Calculated properties

Crystal & Symmetry & Case & Method & Remark & Result \\
\hline
a Ga vacancy with added 2 H near the interface of Al2O3 on GaN(0001) & - & 0.8 Å into the GaN from interface 1, the Ga face, (0001), of GaN against Al2O3 & r2SCAN & one site in one model; a metastable level in HSE06; includes a wider rearrangement of the stack; the same calculation in HSE06 missed its lab check & ε(+3/+2) − E$_{VBM}$, GaN 0.62 eV \\
amorphous indium gallium zinc oxide with an atomic ratio of In:Ga:Zn = 3:1:1 & - & O atom (bonded to 1 In and 2 Ga at 1.86 to 2.15 Å), pristine structure from quench run 8 & LAK on r2SCAN geometries & such values missed their lab check; a learned potential made the glass & ¹⁷O quadrupolar coupling constant C_Q 4.75 MHz \\
SiO$_2$ film on the GaN(1-100) substrate & - & N vacancy (charge +3; 4.4 Å into the GaN from the interface; nearest its centre are Ga at 2.4 Å, Ga at 2.4 Å and Ga at 2.4 Å) in a stack & PBEsol on HSE06 geometries & atoms' shifts narrowly missed their lab check; one small model of the interface & defect-induced initial-state Ga 2p binding-energy shift for one atom 2.4 Å from the defect center (3rd highest value among 3 site types at that distance) 1.97 eV; initial-state ΔBE of Ga 2p induced by the defect, mean of 2 atoms at 2.4 Å from the defect's centre, the 2nd most positive of 3 sorts at that distance 2.09 eV; initial-state Ga 2p core-electron binding energy shift (ΔCEBE) induced by the defect on one atom lying 2.4 Å from its centre, the highest in value of 3 classes at that radius 2.16 eV; initial-state N 1s binding energy shift due to the defect, for a single atom 3.1 Å from the defect centre 1.49 eV; defect-induced initial-state N 1s core-level shift averaged over 5 atoms at 3.2 Å from the defect centre, 3rd highest of the 3 groups at that distance 1.40 eV; initial-state ΔBE of N 1s induced by the defect, mean of 3 atoms at 3.2 Å from the defect's centre, the 2nd most positive of 3 sorts at that distance 1.48 eV \\
polar orthorhombic (Pca21) ZrO2 with Ca on 6.25% of the cation sites and Mo on 6.25% of the cation sites & - & stress-free, one quasi-random Zr28Ca2Mo2O64 cell, single domain, axis 1 the long one and 3 along the polarization as counted from fluorite & HSE06 & not checked against measurements & elastic stiffness C$_{44}$ 73 GPa; elastic stiffness C$_{55}$ 51 GPa; elastic stiffness C$_{66}$ 90 GPa \\
B(OH)$_2$-OSi(OH)$_3$ + OH⁻ reaction in water (B–O cleavage, borosilicate glass cluster model) & - & 4 added explicit waters, c(etchant) = 1 mol/L, along the associative path & PBE0-D3(BJ)/SMD//B3LYP-D4 & this method missed its lab check & overall free-energy barrier ΔG‡ (25 °C, largest climb from the reactants or any earlier minimum) 42.0 kJ/mol; common logarithm of the transition-state theory (TST) rate per bond per second in 1 molar etchant at 25 °C 5.4 \\
carbon & No. 227 & $\mathrm{B_{C}}$-$\mathrm{S_{C}}$ complex, charge +1, atom: C with 3 C at 1.53 to 1.54 Å and 1 S at 1.70 Å, 1.7 Å from the defect & PBEsol ΔSCF on r2SCAN geometries & such values missed their lab check; one k-point can split like atoms by about 0.3 eV & C 1s core-level shift relative to the perfect crystal 1.78 eV \\
wurtzite zinc oxide & No. 186 & point defect $\mathrm{C_{O}}$, spin state with total moment 0 μB for defect charge +4 and 1 μB for defect charge +3 & HISS & the same atoms are lower as another defect; one charge is never the lowest (negative U); an unsure charge correction; such barriers missed their lab check, and real ones can be far lower & ΔE$_b$ for hole capture, q = +3 (classical, from potential energy curves along the configuration coordinate) 0.08 eV \\
one-layer CuLaP$_2$Se$_6$ sheet adopting the CuInP$_2$S$_6$ structure & - & uniform polarization reversal at fixed lattice, starting with the dipole pointing up, s is the path length over all atoms & r2SCAN+rVV10 & not checked against measurements & E(s) − E(0) at s = 0.27 Å 17.0 meV per 10-atom cell; E(s) − E(0) at s = 0.55 Å 53.5 meV per 10-atom cell; E(s) − E(0) at s = 0.86 Å 88.7 meV per 10-atom cell; E(s) − E(0) at s = 1.18 Å 106.1 meV per 10-atom cell; E(s) − E(0) at s = 1.46 Å 108.7 meV per 10-atom cell; E(s) − E(0) at s = 1.74 Å 108.7 meV per 10-atom cell \\
AuAl2 & Fm-3m & dissolved Cd, rich limits set by the pure elements or spontaneous vacancies, ignoring other compounds & r2SCAN & this method missed its lab check & Q (V_Al mechanism, equilibrium, Au-rich, from the most stable site) 2.17 eV; activation energy for Al-vacancy-mediated diffusion at equilibrium under Al-rich conditions, referenced to the most stable site 2.98 eV \\
cubic boron arsenide & - & point defect $\mathrm{Pt_{B}}$, μ$_i$ = μ$_i$(pure element) for every species & rev-vdW-DF2 with HSE06 band edges & not checked against measurements & defect formation enthalpy with the Fermi energy at midgap 2.94 eV; ground-state defect charge for E$_F$ − E$_V$ = E$_g$/2 0.00 e \\
Ru(CO)$_4$* → Ru(CO)$_3$* + CO* on RuAl(100) with Al termination and a CH$_3$CH(CH$_2$)CH$_3$ precoverage of 1.9 per nm² & - & slab area 1.07 × 10⁻¹⁴ cm² per cell & harmonic transition-state theory on rev-vdW-DF2 & this method missed its lab check on clean surfaces' barriers; may be too fast, as any rise to the separated fragments isn't counted & log10 γ (reaction probability per gas-phase collision with the surface, no blocking by the layer, 300 °C) 0.0 \\
the reaction SiH3CH3* → SiH2CH3* + H* on Si-terminated TaSi2(10-12) precovered with 7.9 CH3 per nm² & - & 1.53 nm² cell & r2SCAN+rVV10//rev-vdW-DF2 & the same calculation in rev-vdW-DF2 missed its lab check on clean surfaces' barriers; the surface itself rearranges; the layer rearranges into a lower form than its reference; an adsorbed state may be short-lived; the layer has a lower arrangement that the search missed; counts from the reactant's rearranged layer; the top may be too high, as its layer is in a higher form than the reactant's; only an estimate, as no saddle converged & activation energy (E$_a$) relative to the adsorbed reactant state 0.19 eV \\
initially bare tetragonal SrTiO3(001), TiO2-ended, after adsorbing 14.9 HF per nm² & - & 1.21 nm² cell & r2SCAN+rVV10 & a rebuilt layer, which a real surface needn't reach & mean Bader charge before modification of surface Ti bonded to 2 F of the added atoms 2.29 e; mean QTAIM (Bader) atomic charge of surface Ti in the modified surface, 2 added F attached 2.38 e; mean d(Ti–O) of intact back bonds, pre-modification, surface Ti receiving 2 added F 1.924 Å; mean bond distance from surface Ti carrying 2 added F to its back-bonded O neighbours, intact bonds, after modification 1.922 Å \\
isolated Zr atom on free-standing monolayer octahedral (1T) PtSe$_2$ with one Pt site vacant & - & - & HSE06+rVV10 on r2SCAN+rVV10 geometries & the same calculation in r2SCAN+rVV10 missed its lab check; may not be converged; the atom pulls one of the sheet's from its place & transition-state energy relative to the isolated atom, for passage through the sheet -6.55 eV; energy at the through-sheet saddle point with respect to an adatom on the defect-free sheet -2.97 eV \\
C-type yttrium oxide & - & $\mathrm{F_{O}}$-$\mathrm{Zr_{Y}}$ complex, charge -1, spin 1/2, on the Y site with 6 O at a mean 2.28 Å, about C1 symmetry, nucleus: O with 4 Y at 2.22 to 2.30 Å, 4.07 Å from the atom with the most spin & HSE06 & - & site-projected net spin of p character (PAW sphere) 0.015 electrons \\
aqueous HF-assisted peracetic acid oxidation of the Si-H bond of SiH$_2$(GeH$_3$)-H, a cluster model for SiGe & - & 3 additional explicit water molecules, 1 M preassociated etchant, stepwise oxidation & ωB97M-V/SMD//B3LYP-D4 & this method missed its lab check & reactant-complex free energy at 25 °C, referenced to the free reactants 25.5 kJ/mol; Gibbs free energy of the intermediate (adduct) relative to the separated reactants at 25 °C 101.5 kJ/mol; ΔG(TS2) vs. separated reactants (H–O forming, Si–H and O–O breaking, 25 °C) 139.6 kJ/mol; relative Gibbs energy of the post-reaction complex (25 °C, separated reactants as zero) -395.3 kJ/mol \\